Formula  Symmetry  Method  net magnetization [Bohr magnetons per atom]
NaTlMg2F6  P4/mmm  r2SCAN  0.00
CuNbO3F  P-1, No. 2  r2SCAN  0.00
NiRhIn2  Fm-3m, No. 225  r2SCAN  0.00
CoNi2Al4  P4/mmm, No. 123  r2SCAN  0.15